Computed values

B3LYP-D4/C-PCM with 12 explicit outer waters gives the [As(H2PO4)2(OH)] species in an aqueous medium (trigonal pyramidal, singlet, ligand bound by 2 phosphoryl O, protonated at phosphoryl O ×4; ligand, in any protonation state: phosphate) an average As–O bond distance for coordinated phosphoryl groups of 1.867 Å, a mean As–O(hydroxo) distance of 1.773 Å, a number of H-bonds donated to outer-shell waters of 3 and a H-bond count with outer waters (solute as acceptor) of 5.